Computed values

formula, case, method, remark, ¹⁷O NMR quadrupolar coupling parameter C_Q [MHz], asymmetry parameter η of the electric field gradient tensor
amorphous-phase InGaZnO4, "O atom (bonded to 2 In and 2 Zn; 3.13 Å from the defect) at an O vacancy holding one H (charge -1; as H on metal; the missing O was bonded to 3 In and 1 Zn; nearest metals Zn at 1.7 Å, In at 2.0 Å, In at 2.3 Å, In at 2.3 Å and Zn at 3.0 Å)", r2SCAN, "such values missed their lab check; a learned potential made the glass; it may ionize in a larger cell; metals trap two of the electrons, and in HSE06 such forms are almost never as stable as charge +1", -3.03, 0.47